Simulation summary

Calculations on Na_{Mg} in VMgO3 (Cmcm, #63) (1 in 6) with HSE06 hybrid DFT (remark: doubtful: it includes the strain energy of another functional's geometry) yield a substitution energy of 3.00 eV. With DFT-LDA, we obtain for Hg_{In} in Al6InSb7 (R3m, #160) (1 in 4) (remark: doubtful: it includes the strain energy of another functional's geometry) a substitution energy of 0.54 eV. Calculations on Te substituting for Sb in Ca3NSb (P63/mmc) (1 in 6) with DFT (PBEsol) yield a substitution energy of 0.06 eV. With r2SCAN+D3(BJ), we obtain for Rh_{Nb} in potassium niobate (Pm, #6) (1 in 6) a substitution energy of 8.91 eV. With PET-MAD-S 1.6 (machine-learned potential), we obtain for W substituting for Sn in A15 Nb3Sn (Pm-3n) (1 in 8) a substitution energy of 0.94 eV. Calculations on Se_{Br} (2-fold site) in potassium tribromide (R-3m, #166) (1 in 24) with HSE06 hybrid DFT (remark: doubtful: the run may have ended in a false, metastable or unconverged electronic or spin state) yield a substitution energy of 1.45 eV. With r2SCAN+D3(BJ), we obtain for Cl_{S} (site 3 of 3) in MoWS3Se (Pmc21, #26) (1 in 12) a substitution energy of 1.24 eV. Calculations on Te_{I} (next to 1 Bi, 4 I, 4 O and 4 Y) in a sheet of BiYO2I2 (1 in 8) with MACE-MPA-0 (machine-learned potential) yield a substitution energy of 1.12 eV. With r2SCAN meta-GGA, we obtain for Zn_{Au} in AuLaO3 (P21/m, #11) (1 in 6) (remark: doubtful) a substitution energy of -1.08 eV. With PET-OMat-S (machine-learned potential), we obtain for Ir substituting for Rh (site 1 of 2) in RhSi3As2 (P1) (1 in 6) a substitution energy of 0.00 eV. Calculations on Ag_{Pt} in Cr3Si-type PtTi3 (1 in 8) with DFT (PBEsol) yield a substitution energy of 2.55 eV. With r2SCAN meta-GGA, we obtain for Ga_{Hg} in beta-mercury tetraborate (1 in 4) a substitution energy of -1.31 eV. With HSE06 hybrid DFT, we obtain for Fe_{Ni} (8-fold site) in Ni5Si3 (P63/mcm, #193) (1 in 20) a substitution energy of 1.69 eV. Calculations on As_{Se} (site 2 of 3) in Cd8SSe3Te4 (P3m1, #156) (1 in 9) with DFT-LDA (remark: doubtful: it includes the strain energy of another functional's geometry) yield a substitution energy of 1.65 eV. Calculations on Zn_{Ni} in Ni4PtMo (F-43m, #216) (1 in 16) with r2SCAN+rVV10 yield a substitution energy of -0.10 eV. With DFT (PBEsol), we obtain for As substituting for S (site 1 of 3) in Ag2CdSiS4 (Pmn21) (1 in 16) a substitution energy of 1.75 eV.